Simulation summary

Within GFN1-xTB (tight binding), Si7C (P3m1, no. 156) is found to have an electronic density of states near the Fermi level (within about 0.4 eV) of 0.097 states/eV per atom and a mixing energy relative to C and Si in the P63/mmc structure of 188.4 meV per atom.
Within r²SCAN, CrB-type tantalum monoboride is found to have an electronic density of states near the Fermi level (within about 0.4 eV) of 0.192 states/eV per atom.
Within rSCAN, Sn at the Zn position (Sn(Zn)) in Li3Zn (Fm-3m, no. 225) (substituted fraction x = 1/8) is found to have an electronic density of states near the Fermi level (within about 0.4 eV) of 0.379 states/eV per atom.
Within GFN1-xTB (tight binding), B substituting for C in Si3C (R3m) (25% B) is found to have an electronic density of states near the Fermi level (within about 0.4 eV) of 0.182 states/eV per atom.
Pt at the Au position (Pt(Au)) in PdAu (R-3m, no. 166) (+1% biaxial strain in the (0001) plane (cubic {111}), 25% Pt substitution) was studied in GGA-PBEsol (remark: doubtful), where its electronic density of states near the Fermi level (within about 0.4 eV) equals 0.940 states/eV per atom.
Within GGA-PBE, Co4Pt2TiNiAl8 (Imm2, no. 44) is found to have an electronic density of states near the Fermi level (within about 0.4 eV) of 0.546 states/eV per atom and an excess enthalpy over a mechanical mixture of Amm2 Co2PtNiAl4 and Amm2 Co2PtTiAl4 of 4.509 meV per atom.
Within GGA-PBE, Cl at the S position (Cl(S)) (next to 1 Nb, 1 Ta and 1 W) in a sheet of TaNbW2S8 (substituted fraction x = 1/24) is found to have an electronic density of states near the Fermi level (within about 0.4 eV) of 0.376 states/eV per atom.
A neutral Ta-on-Co antisite (site 2 of 2) in TaWCo6 (P-6m2) (24-atom cell) was studied in GGA-PBEsol, where its electronic density of states near the Fermi level (within about 0.4 eV) equals 0.899 states/eV per atom.